DFT results

Q: What does r2SCAN+rVV10 give for the GeTiY(100) surface (I4/mmm) (film thickness 8.0 Å)?
A: The magnetic moment is 0.6 μB/atom.

Q: What does HISS give for a (100)-oriented slab of Co4FeGe (slab thickness of about 15 Å, indexed in the ordered cell, Co atoms nearest the surface replaced with Pt)?
A: The magnetic moment is 1.4 μB/atom.